Computed values

Within r2SCAN on HSE06 geometries, Nb incorporated on the Al sublattice (Nb_Al) in alpha-Al2O3 in R-3c, no. 167 (charge 0, spin 1, about C3 symmetry, nucleus: Al with 6 O at 1.84 to 2.01 Å, 2.78 Å from the atom with the most spin) (remark: the isotropic part lacks core polarization) is found to have an a_iso(²⁷Al) of -1.22 MHz and a b(²⁷Al) = (A∥ − A_iso)/2 of 0.58 MHz.
Within DD-PBE0 on HSE06 geometries, the vacancy-Hf pair (v_Al–Hf_Al) in wurtzite AlN (charge +1, spin 3/2, about Cs symmetry, nucleus: Al with 4 N at 1.85 to 1.89 Å, 3.82 Å from the atom with the most spin, mean of 2 alike) (remark: the ground state is unsure; the isotropic part lacks core polarization) is found to have an a_iso(²⁷Al) of -8.61 MHz and a b(²⁷Al) = (A∥ − A_iso)/2 of 0.49 MHz.
The Ga-Al pair (Ga_Si–Al_Si) in low quartz (SiO2) (charge -1, spin 1/2, about C1 symmetry, nucleus: Al with 4 O at 1.70 to 1.82 Å, part of the defect, 1.82 Å from the atom with the most spin) was studied in HSE (remark: the isotropic part lacks core polarization), where its a_iso(²⁷Al) equals -24.7 MHz and its b(²⁷Al) = (A∥ − A_iso)/2 equals 1.25 MHz.